First-principles data

19 nm P-doped Si (6×10²⁰ cm⁻³) on B-doped Si (1×10¹⁸ cm⁻³) after annealing at 1250 °C for 0.01 s with 0.4 times the interstitial concentration
functional: PBEsol
sheet rho: 219 Ω/sq
active dopant concentration at zero depth: 39.9 10¹⁹ cm⁻³